DFT results

The (10-10) surface of ScMn6Sn6 intermetallic (space group P6/mmm) (top layer ScMn2Sn2, then 2 Sn) was studied in r2SCAN, where its work function φ equals 4.03 eV.
The (10-10) surface of NdAgPb (space group P63mc) (ending in half a plane of Nd over AgPb) was studied in r2SCAN, where its work function φ equals 2.37 eV.
The (110) surface of BaLa5Te8 (space group I-4) (ending in half a plane of Ba over Te) was studied in r2SCAN+rVV10, where its work function φ equals 2.46 eV.
The (110) surface of Zr3Ta3N (space group Fd-3m) (ending in half a plane of Ta over Zr2Ta3N) was studied in r2SCAN, where its work function φ equals 3.69 eV.
Within r2SCAN, the (010) surface of calcium aluminum silicide Ca2Al3Si4 (space group Cmc2_1) (top layer 2 Si, then Al) is found to have a work function φ of 4.07 eV.
Within r2SCAN, the (01-12) surface of Y2Rh3Pt (space group R-3m) (ending in half a plane of Rh over Y) is found to have a work function φ of 3.70 eV.
The (001) surface of yttrium scandium antimonide YScSb (space group P4/nmm) (top layer Y, then Sb) was studied in r2SCAN, where its work function φ equals 2.62 eV.
The (110) surface of NdMgSn (space group I4/mmm) (ending in half a plane of Mg over NdSn) was studied in r2SCAN, where its work function φ equals 3.68 eV.